At the r²SCAN ΔSCF level, an O atom (neighbours Ga at 1.91 Å (which has 3 O), Zn at 1.97 Å (4 O), In at 2.20 Å (6 O), Zn at 2.24 Å (5 O); 2.88 Å from the defect) at an O vacancy holding one H (charge -1; as H on metal; the missing O was bonded to 1 In, 1 Ga and 1 Zn; nearest metals Zn at 1.7 Å, In at 1.9 Å, Ga at 2.3 Å, Ga at 2.6 Å and Ga at 3.1 Å) in InGaZnO4 (amorphous) (remark: not checked against measurements; a learned potential made the glass; it may ionize in a larger cell; metals trap two of the electrons, and in HSE06 such forms are almost never as stable as charge +1; without the cell's charged background, about 0.2 eV higher per unit of positive charge) shows a core-level O 1s binding-energy shift (relative to its element's mean in the defect-free film) of -0.09 eV.
At the RPBE level, Al2Pt (Fm-3m) (fluorite structure, equibiaxial tensile strain in the (100) plane, relaxed along the plane normal) (remark: past the first instability in r2SCAN) shows a mean in-plane true stress (at 12% biaxial strain) of 15.6 GPa, a mean in-plane true stress (at 14% biaxial strain) of 17.0 GPa, a mean in-plane true stress (at 16% biaxial strain) of 18.1 GPa, a mean in-plane true stress (at 18% biaxial strain) of 19.0 GPa, a mean in-plane true stress (at 20% biaxial strain) of 19.6 GPa and a mean in-plane true stress (at 22% biaxial strain) of 19.8 GPa.
At the rev-vdW-DF2 level, SiCl4* → SiCl3* + Cl* on Si-terminated C54-TiSi2(111) with preadsorbed CH3CH(CH3)O at 3.7 nm⁻² (surface cell area 1.36 nm²) (remark: the surface itself rearranges; the barrier may be too low, as DFT didn't follow the whole path) shows a Si-Cl distance in the transition state (breaking bond) of 2.74 Å, a magnitude of the transition state's imaginary frequency (rigid slab) of 106 cm-1, a net Bader charge on the adsorbate in the transition state of -0.81 e and a zero-point correction to the forward barrier of -0.06 eV.
At the r²SCAN+rVV10 level, the band of the umbrella of CH3 bonded to Si (3 modes per cell) at the reacting site after the step O-H* + SiMe3(NMe2) → O-SiMe3* + HNMe2 on alpha-cristobalite SiO2 (101) surface carrying 4.9 × 10¹⁴ single silanols/cm² (cell area 1.6 nm²) (remark: such values missed their lab check in r2SCAN+rVV10; the product may have lower forms) shows a harmonic wavenumber (intensity-weighted mean) of 1267 cm-1 and a harmonic wavenumber with D in place of H of 1008 cm-1.
At the r2SCAN level, a (10-11) slab of LiNbO3 (R3c) (LiNbO3-type structure, 16.9 Å slab, stepped surface, 5.50 × 9.11 Å cell at 94°, one of the two faces, O atom 1.07 Å below the topmost atom) (remark: may depend on the slab's thickness; the slab may have begun to change phase, so it may depend on the thickness) shows a Bader charge of -1.24 e and a shortest O-Nb distance of 1.899 Å.
At the PBEsol (partly with r²SCAN force constants) + T-matrix and Boltzmann transport level, the point defect Cr_Ga in GaP (-1 charge state with 4 unpaired e⁻, excluding scattering by free carriers) (remark: the same calculation in r2SCAN missed its lab check on dopants that give free carriers; the defect's scattering is probably a little low; leaves out scattering by the defect's spin or reorientation; rough, as its electronic state depends on the k-points; sensitive to a small gap between the defect's levels) shows a lattice thermal conductivity at 300 K (1e17 defects/cm³) of 95.1 W/(m K), a lattice thermal conductivity at 300 K (1e18 defects/cm³) of 84.3 W/(m K), a lattice thermal conductivity at 300 K (1e19 defects/cm³) of 52.8 W/(m K), a lattice thermal conductivity at 300 K (1e20 defects/cm³) of 21.0 W/(m K) and a lattice thermal conductivity at 300 K (1e21 defects/cm³) of 6.51 W/(m K).
At the ωB97M-V/SMD//B3LYP-D4 level, the cleavage of the Ge–O bond by HCl in water for the Ge(OGeH3)2(OH)-OGeH3 cluster model of GeO2 (associative route in 1 M pre-associated etchant with 3 extra explicit solvent waters) (remark: this method missed its lab check) shows a gas-phase electronic part of the Gibbs energy barrier at 25 °C of -135.6 kJ/mol, a continuum solvation part of the Gibbs energy barrier at 25 °C of 95.4 kJ/mol, a zero-point part of the Gibbs energy barrier at 25 °C of 9.2 kJ/mol, a thermal enthalpy part of the Gibbs energy barrier at 25 °C of 2.4 kJ/mol and an entropic (-TΔS) part of the Gibbs energy barrier at 25 °C of 51.7 kJ/mol.
At the HSE06 (partly with r²SCAN force constants) + T-matrix and Boltzmann transport level, the point defect Fe_Ga in beta-Ga2O3 (octahedrally coordinated Ga site, +1 charge state, spin with 2 unpaired electrons, without carrier scattering, 1e20 cm⁻³ defects, averaged over crystal directions) (remark: the same calculation in r2SCAN missed its lab check on dopants that give free carriers; the defect's scattering is probably a little low; leaves out scattering by the defect's spin or reorientation; the change in the bonds probably reaches beyond the atoms calculated) shows a lattice thermal conductivity at 200 K of 25.3 W/(m K), a lattice thermal conductivity at 400 K of 11.2 W/(m K) and a lattice thermal conductivity at 600 K of 7.36 W/(m K).